{"compound": "Li₈Mn₃O₁₅Si₄", "space_group": "Cm", "method": "r²SCAN+U", "V/N [A^3/atom]": 10.6}